DFT results

We ran r²SCAN on an O atom (bonded to 2 In and 1 Ga; 3.79 Å from the defect) at interstitial H (charge -1; as a hydroxyl; nearest metals Zn at 2.6 Å, In at 2.7 Å, In at 2.7 Å, In at 2.7 Å and In at 2.9 Å) in a-InGaZnO₄ (cooling rate 270 K/ps) (remark: not checked against measurements; a learned potential made the glass; it may ionize in a larger cell; metals trap two of the electrons, and in HSE06 such forms are almost never as stable as charge +1; without the cell's charged background, about 0.2 eV higher per unit of positive charge; with the core hole its sign may differ) and found that its initial-state O 1s core-level shift (CLS) from the mean O binding energy in the defect-free film is -0.73 eV and its initial-state O 1s core-level binding energy shift relative to the same atom in the defect-free structure is 0.08 eV.